Formula  Space group  System  Theory  Remark  Result
cubic TaLuRa2O6  Fm-3m, cubic  -  PBE0  without LO-TO splitting  highest optical phonon frequency at Γ 805 1/cm
trigonal barium perrhenate  P-3, trigonal  -  G0W0 with spin-orbit coupling  -  theoretical energy gap 7.7 eV
monoclinic Ir5Se8  C2/m, monoclinic  gap: HSE06  r2SCAN+rVV10, with independent particles  -  absorber thickness for OD = 3 at λ = 193 nm 56 nm; thin-film refractive index (n) at λ = 193 nm 2.08; Im(ñ) of the film at 193 nm 1.89
AuHg2  I4/mcm  -  r²SCAN  -  total magnetic moment per atom 0.0 μB per atom